First-principles data

With HSE06, we obtain for the (100) surface of TiNiGe2 (P4/nmm) (7.4 Å film) a work function of 4.36 eV. With r2SCAN+rVV10, we obtain for F_O (next to 1 Fe) in K₂NaFeO₃ (Cmme) (substitution level 1/12) a substitution energy of -0.98 eV. With WC, we obtain for Rh_Al in WAlO₄ (C2/m) (substitution level 1/6) (remark: doubtful: it includes the strain energy of another functional's geometry) a substitution energy of 5.95 eV. Calculations on SrMgGaGe₂ (I4̄m2) with PET-MAD-S 1.6 (machine-learned potential) yield a shear modulus (Hill average) of 22.97 GPa, a Young's modulus (Hill average) of 59.84 GPa, an elastic constant C11 of 90.98 GPa, an elastic constant C12 of 21.38 GPa, an elastic constant C13 of 35.28 GPa and an elastic constant C33 of 89.47 GPa. Calculations on a two-dimensional crystal of Zr₃TaSe₈ (C2/m) (N = 2 layers) with HSE06+D3(BJ) yield a density of states within about 0.2 eV of the Fermi level of 0.248 states/eV per atom. Calculations on Ti_Sb in copper(I) hexafluoroantimonate (Fm3̄m) (substitution level 1/4) with PBEsol yield a substitution energy of -5.54 eV. With MS-B86bl, we obtain for a two-dimensional crystal of PtPdTe₃Se (P3m1) (N = 2 layers) a density of states within about 0.2 eV of the Fermi level of 0.466 states/eV per atom. Calculations on Ru substituting for Rh in RhPd2Cu5 (Fmmm) (1 in 4) with PBEsol yield a substitution energy of 0.99 eV. Calculations on a (110) slab of TiTa₂Nb₂ (C2/m) (film thickness 13.0 Å) with r2SCAN yield a mean distance to the nearest neighbour of 2.731 Å, a distance between the film's outermost nuclei of 11.91 Å and a shortest distance between two atoms of 2.652 Å. With PBEsol, we obtain for a (100) slab of Ag₂GeSTe₂ (Cmc2₁) (film thickness 13.0 Å) a surface energy of 0.13 J/m2. Calculations on Sr2Au3Ga6 (P-62m) with MACE-MPA-0 (machine-learned potential) yield a lowest optical phonon at the zone centre (negative if imaginary) of 43.62 cm⁻¹. Calculations on Ge_As (site 2 of 3) in In₆As₅Sb (P1̄) (substitution level 1/10) with MGGAC yield a density of states within about 0.4 eV of the Fermi level of 0.450 states/eV per atom.